Computed values

crystal & case & theory & remark & result \\
\hline
bare InP(110) & reaction HfCl4 → HfCl3* + Cl* (dissociative adsorption), 1.47 nm² cell & transition-state theory on ωB97M-V//r²SCAN+rVV10 & r2SCAN+rVV10 missed its lab check on barriers & log10 k (s⁻¹) for barrier crossing from the adsorbed state, 100 °C 5.9; log10 k (s⁻¹) for barrier crossing from the adsorbed state, 200 °C 7.4; log10 k (s⁻¹) for barrier crossing from the adsorbed state, 300 °C 8.3; log10 k (s⁻¹) for barrier crossing from the adsorbed state, 400 °C 9.0 \\
Si(111) whose top-layer Si atoms each carry one Br & etch step (*Si)2SiBr2 → the surface without it + SiBr2(g) (SiBr2 leaving; once the site has reacted with 1 HBr), A = 1.15 nm² per surface cell & transition-state theory on HSE06-D3(BJ)//r²SCAN+rVV10 & r2SCAN+rVV10 missed its lab check on barriers; includes the strain of a crowded layer; other bonds change too & base-10 logarithm of the rate constant over the barrier, in s⁻¹, at 25 °C -4.4; base-10 logarithm of the rate constant over the barrier, in s⁻¹, at 250 °C 3.4; base-10 logarithm of the rate constant over the barrier, in s⁻¹, at 600 °C 7.6 \\
Si0.5Ge0.5(100), with OH on each dimer's Si and H on its Ge, on alternate sides of the row & reaction O-H* + HfCl4 → O-HfCl3* + HCl (first ligand exchange), lateral cell area of 1.22 nm² & transition-state theory on r²SCAN+rVV10 & this method missed its lab check on barriers; one random arrangement of the alloy & log10 k (s⁻¹) for barrier crossing from the adsorbed state, 100 °C 4.5; log10 k (s⁻¹) for barrier crossing from the adsorbed state, 200 °C 6.2; log10 k (s⁻¹) for barrier crossing from the adsorbed state, 300 °C 7.4; log10 k (s⁻¹) for barrier crossing from the adsorbed state, 400 °C 8.2 \\
α-cristobalite SiO2(101) with 4.9 single silanols per nm² & reaction O-SiMe3* + HfCl4 → O-HfCl3* + SiMe3Cl (inhibitor's displacement; following O-H* + SiMe3(NMe2) → O-SiMe3* + HNMe2; the grafted Si is bonded to one O of the surface), 1.63 nm² cell & transition-state theory on ωB97M-V//r²SCAN+rVV10 & not checked against measurements & log10 k (s⁻¹) for barrier crossing from the adsorbed state, 400 °C -2.5 \\
Re(0001) with 3.8 Cl/nm² on the terrace & etch step *ReCl + *Cl → ReCl2(g) (the Re is an adatom, and takes Cl from the terrace), A = 1.05 nm² per surface cell & transition-state theory on rev-vdW-DF2//r²SCAN+rVV10 & not checked against measurements; a higher saddle may lie on the way; the products lie above the transition state & base-10 logarithm of the rate constant over the barrier, in s⁻¹, at 25 °C 2.9; base-10 logarithm of the rate constant over the barrier, in s⁻¹, at 250 °C 7.2; base-10 logarithm of the rate constant over the barrier, in s⁻¹, at 600 °C 9.5 \\
bare Pt(111) & reaction Ru(dmbd)(CO)3 → C9H9O3Ru* + H* (dissociative adsorption; dmbd = 2,3-dimethylbutadiene), 1.07 nm² cell & transition-state theory on rev-vdW-DF2//r²SCAN+rVV10 & r2SCAN+rVV10 missed its lab check on barriers; a higher saddle may lie on the way; its electronic state is in doubt & log10 k (s⁻¹) for barrier crossing from the adsorbed state, 100 °C 0.2; log10 k (s⁻¹) for barrier crossing from the adsorbed state, 200 °C 2.9; log10 k (s⁻¹) for barrier crossing from the adsorbed state, 300 °C 4.7; log10 k (s⁻¹) for barrier crossing from the adsorbed state, 400 °C 6.0 \\
clean (11-20) surface of InN & reaction Ga (adatom) + In (top layer) → Ga (top layer) + In (adatom) (an adatom's exchange into the top layer), lateral cell area of 1.40 nm² & transition-state theory on RPBE//r²SCAN+rVV10 & not checked against measurements & decadic logarithm of the kinetic constant in 1/s for an intermediate crossing the barrier at 400 °C 4.0; decadic logarithm of the kinetic constant in 1/s for an intermediate crossing the barrier at 550 °C 5.6; decadic logarithm of the kinetic constant in 1/s for an intermediate crossing the barrier at 700 °C 6.6 \\
hydroxylated TiO$_2$ (anatase) (001), 4.7 terminal OH/nm^2 & reaction O-H* + O-TiCl3* → (O)2TiCl2* + HCl (later ligand exchange; following O-H* + TiCl4 → O-TiCl3* + HCl; the grafted Ti is bonded to one O and one OH of the surface), lateral cell area of 1.28 nm² & transition-state theory on ωB97M-V//r²SCAN+rVV10 & r2SCAN+rVV10 missed its lab check on barriers & log k (base 10, s⁻¹), 100 °C 5.5; log k (base 10, s⁻¹), 200 °C 7.1; log k (base 10, s⁻¹), 300 °C 8.1; log k (base 10, s⁻¹), 400 °C 8.8 \\